According to r2SCAN, the point defect Mo_Al in α-alumina (R-3c) (most favourable atomic arrangement for each defect charge) (remark: not checked against measurements) has an E(0/1-) - E_VBM of 5.98 eV, a pressure dependence of the (0/-1) level above EV, d(ET − EV)/dP of 11 meV/GPa and a shift per unit pressure of the (0/-1) trap depth measured from the conduction band edge, EC − ET of 39 meV/GPa.

According to PBE0-D3(BJ)//ωB97X-D3(BJ), the gas-phase dissociative electron attachment e⁻ + ZnEtCl → ZnEt + Cl⁻ (remark: not checked against measurements) has a thermodynamic energy threshold E_thr at 0 K of 1.05 eV.